Calculated properties

Formula  Symmetry  Functional  Remark  Result
P63/mmc Ti3Al(10-10) on P21/c ZrO2(110)  -  r²SCAN+rVV10  this method failed a lab check: work of separation  work per unit area to separate the interface into two free surfaces 2.44 J/m²
monolayer Bi2Te3 on Pd(111)  -  r²SCAN+rVV10  -  unrelaxed work of separation W_sep 1.75 J/m²; monolayer–substrate separation 2.17 angstrom; WF of the contact 5.20 eV; vacuum-level shift ΔE_vac upon sheet adsorption -0.526 eV
cubic PtSn₂(111)/tetragonal Ag₂BaGeS₄(100) interface  -  r²SCAN+rVV10  -  minimum distance across the interface d_min 2.53 angstrom; interfacial dipole shift -0.537 eV
WSeTe on CdI2  -  HSE06 with r²SCAN's spin-orbit shift  -  calculated E_g(CdI₂) 3.12 eV; calculated E_g(WSeTe) 1.49 eV
cuprite Cu₂O(110) on top of rhombohedral KPrS₂(10-14)  -  r²SCAN+rVV10 with HSE06 band edges  4f levels left out  valence band offset ΔE_v (positive if lower in KPrS₂) 0.823 eV; conduction band offset ΔE_c (positive if lower in KPrS₂) -0.301 eV
bcc Cr(100)/cubic SrHg(100) interface  -  r²SCAN+rVV10  -  work per unit area to separate the interface into two free surfaces 1.87 J/m²; minimum distance across the interface d_min 2.70 angstrom; Φ(Cr) − Φ(SrHg) -0.0674 eV
fcc Ag(100)/cubic CoAl₂O₄(100) interface  -  r²SCAN+rVV10  this method failed a lab check: work of separation  work per unit area to separate the interface into two free surfaces 1.07 J/m²
hexagonal MoTe₂(0001) on top of tetragonal Ba₂ZrO₄(001)  -  r²SCAN+rVV10 with HSE06 band edges  -  valence band offset ΔE_v (positive if lower in Ba₂ZrO₄) 0.398 eV; conduction band offset ΔE_c (positive if lower in Ba₂ZrO₄) -3.00 eV
cubic CeO₂(110) on top of rhombohedral BiFeO₃(11-20)  -  r²SCAN+rVV10 with HSE06 band edges  -  valence band offset ΔE_v (positive if lower in BiFeO₃) -1.51 eV; conduction band offset ΔE_c (positive if lower in BiFeO₃) -1.41 eV
Li2Mg2Ga  Cmcm  r2SCAN  -  atomic volume 18.2 Å³ per atom
Ca₃Hg  Pnma  r2SCAN  -  atomic volume 35.1 Å³ per atom
cubic SrS(100)/cubic Sc₂O₃(100) interface  -  r²SCAN+rVV10  -  work per unit area to separate the interface into two free surfaces 1.27 J/m²; minimum distance across the interface d_min 2.36 angstrom; interfacial dipole shift 0.862 eV